r²SCAN0 predicts that an indium dopant on a vanadium site in MoTe4V (P-3m1) (1 in 6) (remark: doubtful: the moment doesn't fit the electron count, so bands are partly filled on this k-mesh) has a calculated gap between filled and empty levels of 0.000 eV, a net spin moment of the cell of 8.5 μB and a largest spin moment on one atom of 2.357 μB. PBEsol predicts that the (100) surface of Al2Ba3Ge2 (Immm) (10.8 Å film) has a work function of 2.98 eV. HSE03 predicts that Sb3Sc2Y3 (P6_3/mcm) has an elastic constant C33 of 145.0 GPa, an elastic constant C44 of 41.08 GPa and a Poisson's ratio (Hill average) of 0.252. r²SCAN+D4+SOC predicts that Ag3Au3CaLa2 (P-62m) has a density of states within about 0.4 eV of the Fermi level of 0.597 states/eV per atom. HSE06 predicts that a neutral missing fluorine atom in F4O2Rb2Te (I4/m) (36-atom cell, from the pure elements) (remark: doubtful: it includes the strain energy of another functional's geometry) has a formation energy of 3.97 eV. PBEsol predicts that a neutral Ba vacancy in BaIr (R-3m) (28-atom cell) (remark: doubtful) has a density of states within about 0.4 eV of the Fermi level of 1.144 states/eV per atom and a net spin moment of the cell of 4.028 μB. r²SCAN predicts that a tin dopant on an indium site in AgGeInS4 (I-4) (1 in 5) has a net spin moment of the cell of 1 μB and a largest spin moment on one atom of 0.175 μB. optB88-vdW gives a neutral missing zinc atom (12-fold site) in LaPt4Zn6 (P-6m2) (33-atom cell) a density of states within about 0.4 eV of the Fermi level of 0.366 states/eV per atom. WC predicts that the (001) surface of CdAs2 (cadmium diarsenide) (P4_12_12) (10.3 Å film) has an ionization potential of 4.49 eV. revTPSS gives Co5Rh3Ru4 (P3m1) a density of states within about 0.4 eV of the Fermi level of 1.167 states/eV per atom, a spin polarisation near the Fermi level of -5.44 % and a largest spin moment on one atom of 1.807 μB. rMS-RPBEl predicts that NiPt2Si4 (R-3m) has a density of states within about 0.2 eV of the Fermi level of 0.330 states/eV per atom. SOGGA gives an aluminum dopant on a silicon site (site 2 of 4) in ordered Ge0.6Si0.4 (Imm2) (1 in 20) (remark: doubtful: it includes the strain energy of another functional's geometry) a substitution energy of 0.61 eV.